{"formula": "initially bare amorphous HfO2 surface modified by 2.5 added HF per nm²", "case": "recoil ejection of OH from the surface, OH launched as a whole along the outward normal, its O having 3 bonds to surface Hf and lying 1.76 Å below the outermost atom, 1.19 nm² surface cell, T = 0 K", "xc": "PBEsol on r2SCAN geometries", "remark": "not checked against measurements; a learned potential made the glass", "frozen-atom removal energy (to take neutral OH far away with every atom frozen) [eV]": 6.50}
{"formula": "initially bare Ge(100), with buckled dimers (p(2×2)), then modified (added F: 9.4 per nm²)", "case": "recoil ejection of F from the surface, kick along the outward normal to the F atom, which has 1 F-Ge bond to the surface and is outermost, 1.28 nm² cell at 0 K", "xc": "r2SCAN+rVV10 on r2SCAN geometries", "remark": "the same calculation in r2SCAN missed its lab check on differences between elements' cohesive energies", "frozen-atom removal energy (to take neutral F far away with every atom frozen) [eV]": 5.00}
{"formula": "chlorine-terminated silicon (100)-(2×1) with singly capped dimer atoms and 0.8 × 10¹⁴ cm⁻² of fluorine in place of chlorine", "case": "recoil ejection of SiF from the surface, COM kick to SiF along the outward normal, 3 Si-Si bonds to slab, group's Si at depth 1.95 Å from topmost atom, A_cell = 1.18 nm², T = 0 K", "xc": "RPBE on r2SCAN geometries", "remark": "the same calculation in r2SCAN missed its lab check on differences between elements' cohesive energies", "frozen-atom removal energy (to take neutral SiF far away with every atom frozen) [eV]": 5.47}